DFT results

r²SCAN+rVV10 predicts that I-covered Ge(100) at 3.1 I atoms/nm², starting from the clean p(2×2) buckled-dimer surface (1.28 nm² cell) (remark: this method missed its lab check on level shifts) has a vacuum level shift relative to the unmodified surface, referenced to the electrostatic potential deep in the slab of 0.52 eV.